First-principles data

crystal, symmetry, case, theory, remark, result
FeRh2Pt intermetallic, No. 119, "(100) face, 3.8 Å film", r2SCAN meta-GGA, -, workfunction 4.8 eV
Zr3V3C (zirconium vanadium carbide), No. 227, "Bi atom occupying a vanadium lattice site (site 2 of 2), 1 in 12", r2SCAN meta-GGA, -, D(E) averaged from about 0.4 eV below to about 0.4 eV above E_F 1.152 states/eV per atom
Ga5AlSn intermetallic, No. 123, "neutral Ga-on-Sn antisite defect, 28-atom cell", DFT (PBEsol), -, D(E) averaged from about 0.4 eV below to about 0.4 eV above E_F 0.413 states/eV per atom
MgCd7Te8 (magnesium cadmium telluride), No. 121, "vanadium atom occupying a Cd lattice site (site 3 of 3), 1 in 14", r²SCAN+rVV10, -, total spin moment m_s of the cell 3 μ_B; maximum local spin moment 2.672 μ_B
Sn7GeTe8, No. 8, -, MACE-MPA-0 (machine-learned potential), doubtful: it includes the strain energy of another functional's geometry, "energy of mixing ΔE_mix (reference states: SnTe and GeTe, both in space group Pnma) 5.496 meV/atom"
Cs2Li2SiO4, P-1, -, DFT (PBEsol), -, ΔE_f -2.3 eV/atom
Zr3Ge (zirconium germanide), No. 82, "Nb atom occupying a Zr lattice site (13-fold site), 4.17% Nb", HSE06 hybrid DFT, -, D(E) averaged from about 0.4 eV below to about 0.4 eV above E_F 0.714 states/eV per atom
IrNi5, P-62m, "(10-10) surface, 7.5 Å film", DFT-LDA, -, magnetic moment 0.6 μ_B/atom
Mg4Zn3 intermetallic, No. 176, "(0001) face, 9.2 Å film", PBEsol+D3(BJ), -, workfunction 3.9 eV
CoPdNi4, P3m1, -, EAM (force field), -, c44 54.97 GPa; ν_VRH 0.328; polycrystalline longitudinal sound velocity 5.177 km s⁻¹; v_t (polycrystal) 2.621 km s⁻¹; θ_D^el 384.7 K
Zr2NbSi2 (zirconium niobium silicide), No. 127, "(101) face, 11.4 Å film", DFT (PBEsol), -, surface energy γ 2.6 J/m^2
Ti4IrAu intermetallic, No. 123, "(110) face, 8.6 Å film", DFT-LDA, -, workfunction 3.7 eV